Calculated properties

vdW-DF-cx predicts that P3 Ta2 V1 in P-6, No. 174 has a formation energy of -0.32 eV atom⁻¹. PBE predicts that Al1 Cu2 Ru1 in R-3m, No. 166 has a formation energy of -0.15 eV atom⁻¹. PET-OMAD-S+D3(BJ) (machine-learned potential) predicts that Sc3InS3Se3 in R3m has a formation energy of -1.52 eV atom⁻¹. PET-OMat-S (machine-learned potential) gives Co2 Rh1 Ta1 in P4/mmm, No. 123 a formation energy of -0.34 eV atom⁻¹. PBE predicts that Al2 Ga1 In1 Se6 in R3, No. 146 (remark: doubtful: it includes the strain energy of another functional's geometry) has a formation energy of -0.59 eV atom⁻¹. r²SCAN predicts that Al1 La1 Si1 in I41md, No. 109 has a formation energy of -0.75 eV atom⁻¹. PBE gives ordered PdGe0.25Si0.75 in R3, No. 146 a formation energy of -0.36 eV atom⁻¹. r²SCAN predicts that ZrPbSi2Ge4 in Pm (remark: doubtful: it includes the strain energy of another functional's geometry) has a formation energy of 0.09 eV atom⁻¹. PBE predicts that In1 Li1 S1 in C2/m, No. 12 (remark: doubtful: it includes the strain energy of another functional's geometry) has a formation energy of -0.57 eV atom⁻¹. PBEsol gives In2NiF4 in I4/mmm (remark: not the ground state) a formation energy of -1.56 eV atom⁻¹. PBE predicts that O6 Pb1 Ru2 Sn1 in P4/mmm, No. 123 has a formation energy of -0.86 eV atom⁻¹. LDA predicts that InB2As3 in P-6m2 (remark: doubtful: it includes the strain energy of another functional's geometry) has a formation energy of 0.40 eV atom⁻¹. r²SCAN predicts that 2H-WTe2 in P63/mmc (remark: doubtful: it includes the strain energy of another functional's geometry) has a formation energy of -0.10 eV atom⁻¹. In experiments on WTe2 (Pmn21), the formation enthalpy is -38 kJ/mol (single crystal, 298.15 K, fluorine combustion calorimetry). PBE predicts that Ga3 In2 P1 Sb4 in R3m, No. 160 has a formation energy of -0.11 eV atom⁻¹. PBEsol gives Fe2IrNi3B6 in Amm2 a formation energy of -0.32 eV atom⁻¹. PBEsol gives Sn2BiNbO6 in P4/mmm a formation energy of -1.41 eV atom⁻¹.